First-principles data

1. one Ag adatom on unsupported graphene with a double vacancy whose 4 dangling bonds are each capped by one H, where it lands, in a periodic sheet of 74 atoms: r²SCAN+rVV10 E_vac − EF on the atom's side 4.18 eV
2. overlayer of O atoms on the mixed Si/Ti termination of C54-type TiSi2(131) (axes chosen so that a < b < c), 1.11 nm² cell: rev-vdW-DF2 Φ at 0.9 adsorbates per nm² 4.42 eV, average QTAIM (Bader) charge per adsorbate at 0.9 nm⁻² -1.45 e, Φ at 2.7 adsorbates per nm² 4.52 eV, average QTAIM (Bader) charge per adsorbate at 2.7 nm⁻² -1.45 e, Φ at 5.4 adsorbates per nm² 4.74 eV, average QTAIM (Bader) charge per adsorbate at 5.4 nm⁻² -1.51 e
3. Al grown pseudomorphically on Ti(0001), 3 monolayers: r²SCAN+rVV10 (remark: the slab's magnetism may be an artefact) work function Φ 4.03 eV, closest film–substrate contact to Ti, first film layer 2.81 Å, layer-resolved Hirshfeld spin moment per atom of the top layer, absolute value 0.00 Bohr magnetons
4. an adlayer of atomic I on Al/Ir-terminated IrAl(110), 1.02 nm² cell: rev-vdW-DF2 Φ at 1.0 adsorbates per nm² 4.98 eV, average QTAIM (Bader) charge per adsorbate at 1.0 nm⁻² -0.21 e, Φ at 2.0 adsorbates per nm² 4.85 eV, average QTAIM (Bader) charge per adsorbate at 2.0 nm⁻² -0.24 e, Φ at 2.9 adsorbates per nm² 4.66 eV, average QTAIM (Bader) charge per adsorbate at 2.9 nm⁻² -0.24 e
5. WSi2 (tungsten silicide) (I4/mmm), freestanding 0.68-nm-thick (110)-oriented thin film, 3 atomic layers: RPBE on rescaled r²SCAN geometries (remark: this method missed its lab check on elements' work functions) work function 4.19 eV
6. NiAl (Pm-3m), free-standing 1.07 nm thick (111) film, 13 atomic layers, both faces Al-terminated, with 7.1 H atoms/nm² adsorbed in an ordered layer on the top face: PBEsol on rescaled r²SCAN geometries (remark: this method missed its lab check on elements' work functions) work function Φ averaged over both faces 4.08 eV
7. pseudomorphic Ir on Mo(110), 2 monolayers: r²SCAN+rVV10 work function Φ 5.63 eV, closest film–substrate contact to Mo, first film layer 2.67 Å, Bader charge q per atom, first atomic layer -0.30 e, layer-resolved Hirshfeld spin moment per atom of the top layer, absolute value 0.48 Bohr magnetons, d-band center of the top layer relative to the Fermi level -2.09 eV
8. one yttrium atom on an unsupported, defect-free monolayer of 1H-TaS2, where it lands, in a periodic sheet of 48 atoms: rev-vdW-DF2 E_vac − EF on the atom's side 4.53 eV
9. atomic H adsorbed on Si-terminated PtSi(011) (axes b < a < c), 1.58 nm² cell: rev-vdW-DF2 Φ at 0.6 adsorbates per nm² 5.04 eV, average QTAIM (Bader) charge per adsorbate at 0.6 nm⁻² -0.61 e, Φ at 2.5 adsorbates per nm² 4.96 eV, average QTAIM (Bader) charge per adsorbate at 2.5 nm⁻² -0.61 e, Φ at 5.1 adsorbates per nm² 4.92 eV, average QTAIM (Bader) charge per adsorbate at 5.1 nm⁻² -0.61 e
10. RhAl (Pm-3m), free-standing 2.95 nm thick (110) film, 14 atomic layers: RPBE on rescaled r²SCAN geometries (remark: this method missed its lab check on elements' work functions) work function 4.75 eV
11. pseudomorphic Ni on TiN(111), θ_O = 1 ML on the sites of the next N plane, 1 monolayer: r²SCAN+rVV10 (remark: an idealized termination) work function Φ 4.65 eV, closest film–substrate contact to O, first film layer 1.93 Å, Bader charge q per atom, first atomic layer 0.24 e, layer-resolved Hirshfeld spin moment per atom of the top layer, absolute value 1.13 Bohr magnetons, d-band center of the top layer relative to the Fermi level -1.45 eV
12. Ag (Fm-3m), free-standing 1.23 nm thick (100) film, 6 atomic layers: RPBE on rescaled r²SCAN geometries (remark: this method missed its lab check on elements' work functions) work function 4.04 eV
13. Re grown pseudomorphically on Ir(100), 1 monolayer: r²SCAN+rVV10 work function Φ 5.40 eV, closest film–substrate contact to Ir, first film layer 2.64 Å, Bader charge q per atom, first atomic layer 0.26 e, layer-resolved Hirshfeld spin moment per atom of the top layer, absolute value 0.00 Bohr magnetons, d-band center of the top layer relative to the Fermi level -0.98 eV
14. TiSi (titanium monosilicide) (Pnma), freestanding 0.33-nm-thick (100)-oriented thin film, 4 atomic layers, both faces Ti-terminated and cut 0.86 Å above the next Si layer: r2SCAN (remark: this method missed its lab check on elements' work functions) work function 3.17 eV
15. Mo (Im-3m), free-standing 1.82 nm thick (111) film, 20 atomic layers: r2SCAN (remark: this method missed its lab check on elements' work functions) work function 3.96 eV
16. Al3Sc (scandium trialuminide) (Pm-3m), freestanding 1.02-nm-thick (100)-oriented thin film, 5 atomic layers, both faces Al-terminated, with 6 O atoms/nm² adsorbed in an ordered layer on the top face: r2SCAN (remark: this method missed its lab check on elements' work functions) work function Φ averaged over both faces 4.71 eV
17. Ta/ε-TaN(10-11) (atomic adlayer, N-terminated substrate), 1.12 nm² cell: rev-vdW-DF2 Φ at 0.9 adsorbates per nm² 3.84 eV, average QTAIM (Bader) charge per adsorbate at 0.9 nm⁻² 0.81 e, Φ at 14.3 adsorbates per nm² 4.38 eV, average QTAIM (Bader) charge per adsorbate at 14.3 nm⁻² 0.21 e
18. an adlayer of Cp on Ru(10-11), 1.59 nm² cell: rev-vdW-DF2 Φ at 2.5 adsorbates per nm² 3.69 eV, average QTAIM (Bader) charge per adsorbate at 2.5 nm⁻² -0.62 e, Φ at 3.2 adsorbates per nm² 3.67 eV, average QTAIM (Bader) charge per adsorbate at 3.2 nm⁻² -0.58 e, Φ at 3.8 adsorbates per nm² 3.57 eV, average QTAIM (Bader) charge per adsorbate at 3.8 nm⁻² -0.62 e
19. bare Pd(111), 0.79 nm² cell: RPBE//r²SCAN+rVV10 (remark: r2SCAN+rVV10's magnetism here may be an artefact) work function Φ 5.03 eV
20. CH3O adlayer on Si-terminated Mo5Si3(110), 1.01 nm² cell: rev-vdW-DF2 (remark: the surface itself rearranges; may be far too high, as forms that rebuild the surface were set aside) Φ at 12.9 adsorbates per nm² 2.44 eV, average QTAIM (Bader) charge per adsorbate at 12.9 nm⁻² -0.79 e
21. isolated Co atom on unsupported graphene with a tetravacancy centred on one C site, its three neighbours also missing, where it lands, in a periodic sheet of 68 atoms: r²SCAN+rVV10 E_vac − EF on the atom's side 4.48 eV
22. W (wolfram) (Im-3m), freestanding 3.02-nm-thick (111)-oriented thin film, 33 atomic layers: r2SCAN (remark: this method missed its lab check on elements' work functions) work function 4.22 eV
23. Rh (metallic rhodium) (Fm-3m), freestanding 0.94-nm-thick (110)-oriented thin film, 7 atomic layers: RPBE on rescaled r²SCAN geometries (remark: this method missed its lab check on elements' work functions) work function 4.58 eV
24. CO adlayer on the Ni-terminated δ-Ni2Si(100) surface (lattice parameters b < a < c), 1.05 nm² cell: rev-vdW-DF2 (remark: at best metastable in rev-vdW-DF2; a forced packing, past saturation) Φ at 15.3 adsorbates per nm² 5.90 eV, average QTAIM (Bader) charge per adsorbate at 15.3 nm⁻² -0.30 e
25. PF3 adsorbate layer on the mixed Mo–N termination of β-Mo2N(001), 1.08 nm² cell: rev-vdW-DF2 Φ at 5.6 adsorbates per nm² 4.95 eV, average QTAIM (Bader) charge per adsorbate at 5.6 nm⁻² -0.19 e
26. an adlayer of NO on Si-terminated tetragonal MoSi2(112), 1.24 nm² cell: rev-vdW-DF2 (remark: the surface itself rearranges; at best metastable in rev-vdW-DF2) Φ at 6.5 adsorbates per nm² 6.05 eV, average QTAIM (Bader) charge per adsorbate at 6.5 nm⁻² -2.15 e
27. CoSi2 (cobalt disilicide) (Fm-3m), freestanding 0.38-nm-thick (110)-oriented thin film, 2 atomic layers: r2SCAN (remark: this method missed its lab check on elements' work functions) work function 4.88 eV
28. clean Ir(111) surface after uptake of 15.7 Br atoms/nm², 0.76 nm² cell: r²SCAN+rVV10 (remark: a rebuilt layer, which a real surface needn't reach; this method missed its lab check on level shifts) work function Φ 6.66 eV, work function shift with respect to the unmodified surface 1.01 eV
29. adsorbed HCOO on the (111) surface of copper, 0.9 nm² cell: rev-vdW-DF2 Φ at 7.8 adsorbates per nm² 4.74 eV, average QTAIM (Bader) charge per adsorbate at 7.8 nm⁻² -0.58 e, Φ at 8.9 adsorbates per nm² 5.80 eV, average QTAIM (Bader) charge per adsorbate at 8.9 nm⁻² -0.57 e, Φ at 10.0 adsorbates per nm² 6.47 eV, average QTAIM (Bader) charge per adsorbate at 10.0 nm⁻² -0.57 e
30. W grown pseudomorphically on Rh(110), 1 monolayer: r²SCAN+rVV10 (remark: the slab's magnetism may be an artefact) work function Φ 4.24 eV, closest film–substrate contact to Rh, first film layer 2.55 Å, Bader charge q per atom, first atomic layer 0.62 e, layer-resolved Hirshfeld spin moment per atom of the top layer, absolute value 0.00 Bohr magnetons, d-band center of the top layer relative to the Fermi level -0.24 eV
31. clean Pt(111) surface after uptake of 5.0 Cl atoms/nm², 0.80 nm² cell: r²SCAN+rVV10 (remark: r2SCAN+rVV10's magnetism here may be an artefact; this method missed its lab check on level shifts) work function Φ 5.61 eV, work function shift with respect to the unmodified surface -0.18 eV
32. adsorbed SiH on the (0001) surface of cobalt, 0.85 nm² cell: rev-vdW-DF2 (remark: lies above a mixture of thinner and denser layers in rev-vdW-DF2) Φ at 16.5 adsorbates per nm² 4.28 eV, average QTAIM (Bader) charge per adsorbate at 16.5 nm⁻² 0.18 e